Calculated properties

a single gas-phase pair of neutral Y and Ta atoms (most stable electronic state found, E = 0 for the dissociated atoms) was studied in scalar-relativistic LDA (remark: not checked against measurements; lacks spin-orbit coupling, which matters here), where its two-body interaction energy at 1.8 Å separation equals 1.116 eV, its two-body interaction energy at 2 Å separation equals -2.228 eV and its two-body interaction energy at 2.2 Å separation equals -3.269 eV.
substitutional Sn on an Ga site near the amorphous HfO2/amorphous InGaZnO4 interface (3.3 Å into the amorphous InGaZnO4 from interface 1, at a site bonded to 4 O, Fermi level at the VBM of amorphous InGaZnO4, against grey Sn and α-Ga) was studied in r²SCAN (remark: one site in one model; includes a wider rearrangement of the stack; not converged with the cell's size; not checked against measurements), where its ΔHf (q = +1) equals -0.81 eV.
Within ωB97M-V//ωB97X-D3(BJ), gaseous Zn(OiPr) (name: isopropoxozinc) is found to have a negative-ion energy change on relaxing from the neutral's geometry of -0.23 eV.
Sulfur substituting for oxygen in m-HfO2 (ground-state configuration in each charge state) was studied in HSE (remark: not checked against measurements), where its (+2/0) charge transition level above the VBM at -1.5% hydrostatic volume change equals 2.015 eV, its (+2/0) charge transition level above the VBM at +1.5% hydrostatic volume change equals 2.069 eV, its thermodynamic transition level ε(+2/0) relative to the valence band maximum under -2% biaxial strain in the (001) plane equals 2.176 eV, its thermodynamic transition level ε(+2/0) relative to the valence band maximum under +2% biaxial strain in the (001) plane equals 1.974 eV, its ε(+2/0) − E_VBM under [100] uniaxial stress at -1% strain equals 2.044 eV and its ε(+2/0) − E_VBM under [100] uniaxial stress at +1% strain equals 2.037 eV.
the reaction Zn(C2H5)(dmap)* → Zn(dmap)* + C2H5* on Ni(111) (dmap: 1-dimethylamino-2-propoxide) was studied in optB88-vdW//rev-vdW-DF2 (remark: the same calculation in rev-vdW-DF2 missed its lab check), where its Ea from the adsorbed reactant equals 0.34 eV and its TS energy vs. gas-phase reactant equals -2.11 eV.
Within ωB97M-V//r²SCAN+rVV10, BCl3 adsorbed on β-Si3N4(0001) with 6.0 NH2 and 6.0 NH per nm² (coverage 0.67 per nm², intact) (remark: not checked against measurements) is found to have an adsorption energy E_ads (negative = exothermic) of -1.73 eV.
The reaction HfCp(NMe2)3 → C11H22HfN3* + H* (by C-H scission; HfCp(NMe2)3 = (cyclopentadienyl)tris(dimethylamido)hafnium) at a full inhibitor layer of methanesulfonic acid (bound by MeSO3H → CH3SO3* + ½ H2; 6.1 per nm²), less one molecule per cell, on clean tungsten (110) surface (1.48 nm² supercell, gas pressure 10 Pa) was studied in transition-state theory on rev-vdW-DF2//r²SCAN+rVV10 (remark: not checked against measurements; a lower path may exist; assumes that the H is carried off; the inhibitors move aside, over an unknown barrier; with estimated vibrations), where its lg(r_net / s⁻¹) per site, competing pathways excluded, T = 150 °C equals -28.0, its lg(r_net / s⁻¹) per site, competing pathways excluded, T = 250 °C equals -24.0 and its lg(r_net / s⁻¹) per site, competing pathways excluded, T = 350 °C equals -21.3.
WOF4 (I4) was studied in rev-vdW-DF2 (remark: has imaginary modes), where its energy above this structure for a polymorph in space group C2/m equals 0.033 eV/atom.
Within RPBE ΔSCF on r²SCAN+rVV10 geometries, a C atom (bonded to 2 H and C, and to 3 Ru of the surface) of intact adsorbed (2,4-dimethylpentadienyl)(ethylcyclopentadienyl)ruthenium on adsorbate-free Ru(0001) (surface coverage 0.99 nm⁻²) (remark: not checked against measurements; partly dissociated, with a bond stretched by over 18%) is found to have a core-level C 1s binding-energy shift (relative to C bonded to 2 H, C and Ru in gaseous Ru(EtCp)(dmpd), after adding the adsorbate-free surface's work function) of 0.68 eV.
the gas-phase dissociative electron attachment e⁻ + 4-NCC6H4NH2 → C7H4N (SMILES N#Cc1cc[c]cc1) + NH2⁻ (parent molecule: 4-aminobenzonitrile) was studied in B2GP-PLYP-D3(BJ)//ωB97X-D3(BJ) (remark: not checked against measurements), where its thermochemical threshold at 0 K equals 3.89 eV.
the gas-phase reaction AlCl2(OEt) → AlHCl2 + MeCHO was studied in CCSD(T)//PBE0-D3(BJ) (remark: not checked against measurements), where its ΔH(298 K) of reaction equals 192.4 kJ mol⁻¹.
Si on Ga's site next to interstitial O in InGaZnO4 (P2/m) (Ga and Zn ordered in rows, charge 0, spin 1/2, about C1 symmetry, nucleus: O with 1 Si at 1.70 Å and 1 Ga at 1.83 Å, 2.02 Å from the atom with the most spin) was studied in PBEsol on HSE06 geometries (remark: this charge is never the stable one), where its isotropic ¹⁷O HFCC equals -48.6 MHz, its ¹⁷O anisotropic HFCC A_aniso (A∥ = A_iso + 2A_aniso) equals -65.9 MHz, its ¹⁷O quadrupole coupling constant equals 6.86 MHz and its ∫(ρ↑ − ρ↓) dV over the atom's Voronoi cell equals 0.403 electrons.
the reaction SiBr2N(CH3)2* → SiBrN(CH3)2* + Br* on Si-terminated ZrSi2(021) (axes c < a < b) was studied in harmonic transition-state theory on optB88-vdW//rev-vdW-DF2 (remark: the same calculation in rev-vdW-DF2 missed its lab check on barriers; no saddle, as the path falls straight to the products), where its log10(kf/s⁻¹) at 200 °C equals 12.1, its log10(kf/s⁻¹) at 300 °C equals 12.2, its log10(kf/s⁻¹) at 400 °C equals 12.3 and its log10 of the reverse rate constant in s⁻¹ at 300 °C, per site at unit coverages equals 5.6.
Within r²SCAN on r²SCAN+rVV10 geometries, a surface Ti atom (bonded to 8 Si, and to C of the adsorbate; level with the adsorbate-free surface's top heavy atom) beside intact adsorbed W(CO)6 on pristine C54 TiSi2(001) (surface coverage 0.64 nm⁻²) (remark: the thin slab distorts; the surface is metastable, as it has a lower form; at best metastable, as a reacted form is lower) is found to have a Bader effective charge of titanium in the ground state of 1.27 e and a final-state Bader charge of Ti, including the core-hole charge of 0.86 e.
the 4H polytype of SiC (P6₃mc) in which bismuth occupies 1.56% of the silicon sites (7.6×10²⁰ dopants per cm³) (neutral dopants periodically arranged on quasi-cubic sites (4 C neighbors, symmetry 3m), undoped lattice constants from r2SCAN, SOC omitted) was studied in TASK on r²SCAN geometries (remark: not checked against measurements; another form is close in energy, and other methods may prefer it), where its v_doped/v_undoped (conduction band velocity, supercell folding corrected, at the filling level for one electron per dopant) equals 0.96, its spectral weight of the unfolded conduction band at the level corresponding to one electron per dopant equals 90 %, its projection of the conduction band onto Bi atoms at the Fermi energy for one electron per dopant atom equals 3.3 % and its fraction of the conduction band on the replaced host atom prior to doping, at the filling level for one electron per dopant equals 0.9 %.
layered hexagonal (held flat) Al0.75Sc0.25N with Ga on 8.33% of the cation sites (clamped to the wurtzite phase's (0001) plane at -2% biaxial strain, one quasi-random Al32Sc12Ga4N48 cell) was studied in HSE06 on r²SCAN+rVV10 geometries (remark: not checked against measurements), where its ΔE relative to the wurtzite film equals 460.2 meV per formula unit.
Within r²SCAN+rVV10, HfO2:(Al,F) in the polar Pca2₁ phase, 12.5% cation-site Al and 6.25% anion-site F (0 GPa, one Hf28Al4O60F4 quasirandom supercell, spatially uniform +P to −P switching, tetragonal pathway) (remark: a more distorted form of the stress-free polar phase is lower; the tetragonal structure is distorted) is found to have a mean anion displacement relative to the cations of 0.459 Å and an average dynamical charge per anion along the switching path of -1.79 e.
Within RPBE//rev-vdW-DF2, nitrogen adatom layer on the aluminum-terminated (001) surface of θ-CuAl2 (slab area 1.46 × 10⁻¹⁴ cm² per cell) (remark: not checked against measurements) is found to have a mean energy of formation per adsorbate from N2(g) at 0.7 per nm² of -1.15 eV.
Within HSE06 + Boltzmann transport with a constant mean free path, La2Rh2In (P4/mbm) (r2SCAN-optimized geometry) (remark: not checked against measurements) is found to have a transverse orbital magnetoresistance Δρ/ρ at Bλ = 100 T nm (averaged over three axes) of 2.9 %, a transverse orbital magnetoresistance Δρ/ρ at Bλ = 1000 T nm (averaged over three axes) of 74 %, a longitudinal orbital MR (three-axis average, field × mean free path = 100 T nm) of 1.1 % and a longitudinal orbital MR (three-axis average, field × mean free path = 1000 T nm) of 20 %.
the NiCl2* + H* → NiCl* + HCl* step on the (111) surface of NiSi with mixed Ni/Si termination was studied in rev-vdW-DF2 (remark: the saddle is only one stage's, and another may be higher; DFT didn't follow the whole path), where its breaking Ni-Cl bond distance at the TS equals 2.37 Å, its TS Cl···H distance (bond formation) equals 1.49 Å, its ν_imag of the transition state (magnitude, slab frozen) equals 403 cm⁻¹, its Bader charge on the adsorbate in the transition state (net) equals -0.82 e and its zero-point energy correction to the forward activation energy equals -0.11 eV.
the reaction Ta(N(CH3)2)2(NH)* + H* → Ta(N(CH3)2)(NH)* + HN(CH3)2* on N-terminated ε-TaN(10-11) was studied in optB88-vdW//rev-vdW-DF2 (remark: this method puts whole depositions too far uphill), where its reaction energy relative to isolated adsorbed species, without coadsorbate interactions equals 1.24 eV.
An In atom (bonded to 6 O; 2.97 Å from the defect) at an O vacancy holding two H (charge +2; as one H on metal and a hydroxyl; the missing O was bonded to 3 In; nearest metals In at 2.0 Å, In at 2.3 Å, In at 2.6 Å, In at 2.9 Å and In at 3.3 Å) in amorphous 5:1:6 indium-gallium-zinc oxide was studied in r²SCAN (remark: not checked against measurements; a learned potential made the glass; without the cell's charged background, about 0.2 eV higher per unit of positive charge; with the core hole its sign may differ), where its initial-state In 1s core-level binding energy shift relative to the In average in the defect-free film equals -0.36 eV and its initial-state In 1s core-level binding energy shift relative to the same atom in the defect-free structure equals 0.26 eV.
the Ni adatom on Ni/Si-terminated fluorite NiSi2(331) (most stable termination, unreconstructed) was studied in GGA-PBEsol (remark: the same calculation in r2SCAN missed its lab check on pure metals' adatoms; which defect holds an off-stoichiometry is unsure; a lower path may exist; this ideal face wouldn't be stable in equilibrium), where its ΔEf + ΔEm for diffusive transport along [-110], stoichiometric crystal at 300 °C equals 2.60 eV and its ΔEf + ΔEm for diffusive transport perpendicular to [-110], stoichiometric crystal at 300 °C equals 3.38 eV.
Within transition-state theory on PBE0-D3(BJ), the gas-phase reaction SiMe3(iBu) → SiHMe3 + Me2C=CH2 (remark: not checked against measurements) is found to have a log10 of the high-pressure-limit rate constant in s⁻¹ at 200 °C of -23.8, a log10 of the high-pressure-limit rate constant in s⁻¹ at 300 °C of -17.4 and a log10 of the high-pressure-limit rate constant in s⁻¹ at 400 °C of -12.8.